First-principles data

Mg5CdO6 (C2/m), at 300 K by r2SCAN -> lattice heat conductivity 9.1 W/m·K, lattice thermal conductivity κ_pure of isotopically pure material 9.4 W/m·K, phonon thermal conductivity κph in grains of size 100 nm 5.7 W/m·K, thermal diffusivity α (lattice only) 2.8 mm²/s, volumetric specific heat at constant volume 3.22 MJ/(m³ K), Cv-weighted anharmonic phonon linewidth as % of frequency 1.6